Calculated properties

## BeZr6Cl12 (space group R-3)
r2SCAN+rVV10 results
density: 3.70 g/cm³
energy above competing phases: -14 meV/atom
cohesive energy: 4.88 eV/atom

## Sr4GeSi3O8(OH)8 (space group C2)
r2SCAN results
density: 3.63 g/cm³
energy above competing phases: 6 meV/atom
cohesive energy: 5.09 eV/atom

## NiIr4 (space group I4/m)
r2SCAN results
density: 20.23 g/cm³
energy above competing phases: 17 meV/atom
cohesive energy: 6.62 eV/atom
states at Fermi level: 1.01 per eV per atom

## RbNaNi2Rh2AlSi3 (space group P4mm)
r2SCAN+rVV10 results
density: 4.96 g/cm³
energy above competing phases: 143 meV/atom
cohesive energy: 4.62 eV/atom
states at Fermi level: 0.42 per eV per atom

## B1 niobium carbide
r2SCAN results
density: 7.74 g/cm³
cohesive energy: 7.66 eV/atom
states at Fermi level: 0.35 per eV per atom
experimental value: density = 7.788 g/cm³, cohesive energy = 8.31 eV per atom (NaCl type)

## Ba3Pb2O3 (space group P4/nmm)
r2SCAN+rVV10 results
density: 7.77 g/cm³
energy above competing phases: 24 meV/atom
cohesive energy: 4.78 eV/atom
states at Fermi level: 0.14 per eV per atom

## Ac2Si2S7 (space group Pc)
r2SCAN results
density: 4.56 g/cm³
energy above competing phases: 9 meV/atom
cohesive energy: 5.00 eV/atom

## V2WRu (space group Fm-3m)
PBEsol results
density: 11.80 g/cm³
energy above competing phases: 34 meV/atom
states at Fermi level: 0.44 per eV per atom